Simulation summary

intermetallic MnCo3Ga2 (Cmmm) / DFT (r2SCAN) / calculated density 8.73 g/cc / E_compound − E_competing phases 14 meV per atom / cohesive energy 4.05 eV atom⁻¹ / DOS at the Fermi level 0.44 per eV per atom
K2GeTe5 (I4/mcm) / r²SCAN+rVV10 / calculated density 4.90 g/cc / E_compound − E_competing phases -13 meV per atom / cohesive energy 2.89 eV atom⁻¹
AgSi15C16 (I-43m) / DFT (r2SCAN) / calculated density 3.53 g/cc / E_compound − E_competing phases 188 meV per atom / cohesive energy 6.18 eV atom⁻¹
WGeAs (C2/m) / DFT (LDA) / calculated density 11.28 g/cc / E_compound − E_competing phases -6 meV per atom / DOS at the Fermi level 0.12 per eV per atom
USbSe4 (P2_1/m) / r²SCAN+rVV10 / calculated density 7.12 g/cc / E_compound − E_competing phases 98 meV per atom / cohesive energy 4.07 eV atom⁻¹ / DOS at the Fermi level 0.44 per eV per atom
PbInTe2 (R-3m) / r²SCAN+rVV10 / calculated density 7.53 g/cc / E_compound − E_competing phases 59 meV per atom / cohesive energy 3.07 eV atom⁻¹ / DOS at the Fermi level 0.43 per eV per atom
zincblende TlSb / r²SCAN+rVV10 / calculated density 7.37 g/cc / cohesive energy 2.44 eV atom⁻¹ / DOS at the Fermi level 0.07 per eV per atom
intermetallic Pu2Pt3 (Cmce) / DFT (r2SCAN) / calculated density 16.83 g/cc / E_compound − E_competing phases 47 meV per atom / cohesive energy 5.69 eV atom⁻¹ / DOS at the Fermi level 0.43 per eV per atom
SrFe2(PO4)2 (P21/c) / r²SCAN+U / calculated density 4.03 g/cc / E_compound − E_competing phases -4 meV per atom
VMoC (P3m1) / DFT (r2SCAN) / calculated density 7.53 g/cc / E_compound − E_competing phases 69 meV per atom / DOS at the Fermi level 0.48 per eV per atom
Nb2MoO6 (niobium molybdenum oxide) (P-31m) / r²SCAN+rVV10 / calculated density 6.02 g/cc / E_compound − E_competing phases 115 meV per atom / cohesive energy 6.60 eV atom⁻¹
intermetallic Hf2Pd3Cu (P4mm) / DFT (r2SCAN) / calculated density 12.50 g/cc / E_compound − E_competing phases -17 meV per atom / cohesive energy 5.52 eV atom⁻¹ / DOS at the Fermi level 0.30 per eV per atom
rock-salt LaN (Fm-3m) / DFT (r2SCAN) / calculated density 6.80 g/cc / cohesive energy 5.88 eV atom⁻¹; vs experiment: density = 6.73 g/cm³, cohesive energy = 1205 kJ/mol (heats of formation)
ThTa2O7 (thorium tantalum oxide) (C2/m) / DFT (r2SCAN) / calculated density 9.37 g/cc / E_compound − E_competing phases -19 meV per atom / cohesive energy 7.58 eV atom⁻¹
Cu2GaAlO4 (copper gallium aluminum oxide) (P-3m1) / DFT (r2SCAN) / calculated density 5.74 g/cc / E_compound − E_competing phases 11 meV per atom / cohesive energy 5.07 eV atom⁻¹
Zr3RuO (zirconium ruthenium oxide) (Cmcm) / DFT (LDA) / calculated density 8.15 g/cc / E_compound − E_competing phases 53 meV per atom / DOS at the Fermi level 0.53 per eV per atom
LaNbN2 (R-3m) / DFT (r2SCAN) / calculated density 7.97 g/cc / E_compound − E_competing phases 104 meV per atom / cohesive energy 6.34 eV atom⁻¹ / DOS at the Fermi level 0.45 per eV per atom
PdTe4 (Pmna) / rev-vdW-DF2 / calculated density 7.29 g/cc / E_compound − E_competing phases 63 meV per atom / DOS at the Fermi level 0.43 per eV per atom
ScCu2Al (Fm-3m) / DFT (r2SCAN) / calculated density 5.66 g/cc / E_compound − E_competing phases -17 meV per atom / cohesive energy 4.29 eV atom⁻¹ / DOS at the Fermi level 0.37 per eV per atom
intermetallic PrHgTl (P6_3/mmc) / DFT (r2SCAN) / calculated density 11.07 g/cc / E_compound − E_competing phases -8 meV per atom / DOS at the Fermi level 0.39 per eV per atom
CO2 (R-3c) / DFT (r2SCAN) / calculated density 1.66 g/cc / E_compound − E_competing phases 10 meV per atom / cohesive energy 5.79 eV atom⁻¹; vs experiment: CO2 (solid, Pa-3): density = 1.56 g/cm³ (solid)
Zr2VRe3 (P63/mmc) / DFT (r2SCAN) / calculated density 12.80 g/cc / E_compound − E_competing phases -21 meV per atom / cohesive energy 6.79 eV atom⁻¹ / DOS at the Fermi level 0.72 per eV per atom
Fe5Ge (iron germanide) (P-3m1) / r²SCAN+rVV10 / calculated density 8.24 g/cc / E_compound − E_competing phases 8 meV per atom / cohesive energy 4.85 eV atom⁻¹ / DOS at the Fermi level 0.59 per eV per atom
Ra7CaMn4Fe4O24 (R3m) / DFT (r2SCAN) / calculated density 7.77 g/cc / E_compound − E_competing phases 176 meV per atom / cohesive energy 5.01 eV atom⁻¹ / DOS at the Fermi level 0.21 per eV per atom
Li2Zr6BCl15 (I4/mmm) / r²SCAN+rVV10 / calculated density 3.51 g/cc / E_compound − E_competing phases -20 meV per atom / cohesive energy 4.82 eV atom⁻¹
intermetallic Ti3Pd (P4/mmm) / DFT (r2SCAN) / calculated density 6.34 g/cc / E_compound − E_competing phases 76 meV per atom / cohesive energy 4.80 eV atom⁻¹ / DOS at the Fermi level 1.06 per eV per atom
Ti3AlC2 (P63/mmc) / r²SCAN+rVV10 / calculated density 4.28 g/cc / E_compound − E_competing phases -9 meV per atom / cohesive energy 6.55 eV atom⁻¹ / DOS at the Fermi level 0.28 per eV per atom; vs experiment: density = 4.2 g/cm³ (312 MAX phase)
Rb3OCl (Pnma) / r²SCAN+rVV10 / calculated density 3.37 g/cc / E_compound − E_competing phases 32 meV per atom / cohesive energy 2.89 eV atom⁻¹
Ca8La8Fe8Sn7SiO48 (P1) / r²SCAN+U / calculated density 5.95 g/cc / E_compound − E_competing phases 48 meV per atom
CsCl-type LaCd / DFT (r2SCAN) / calculated density 6.88 g/cc / E_compound − E_competing phases -33 meV per atom / cohesive energy 2.87 eV atom⁻¹ / DOS at the Fermi level 0.99 per eV per atom
Ge2MoO6 (C2/c) / r²SCAN+U / calculated density 4.70 g/cc / E_compound − E_competing phases 109 meV per atom
Zr8N7 (C2/m) / DFT-PBEsol / calculated density 7.27 g/cc / E_compound − E_competing phases -1 meV per atom / DOS at the Fermi level 0.29 per eV per atom